Calculated properties

Co4Ga (No. 87), -3.6% (001) biaxial strain, out-of-plane dimension fixed / HSE06 / net spin moment 1.29 Bohr magnetons per atom
C20H16Br4FeS8Se8 (No. 2), under biaxial strain of -2.4% in the (010) plane / LDA / net spin moment 0.08 Bohr magnetons per atom
FePtPd3Ir3 (No. 25) / GAM / net spin moment 0.56 Bohr magnetons per atom
FeB (No. 62), ferromagnetic (010) planes stacked antiferromagnetically / PBEsol / net spin moment 0.00 Bohr magnetons per atom [observed: FeB (FeB type, Pnma): saturation moment per atom 0.56 μB (bulk magnetic measurements)]
Ni3Rh3Al2 (No. 47) / optB88-vdW / net spin moment 0.13 Bohr magnetons per atom
Zr2Ti2CrN5 (Cm), spins 120° spiral / PBEsol / net spin moment 0.00 Bohr magnetons per atom
RbFeO6I (P312) / HLE17 / net spin moment 0.22 Bohr magnetons per atom
Nb2VPt (No. 131), moments aligned ferromagnetically / LDA / net spin moment 0.00 Bohr magnetons per atom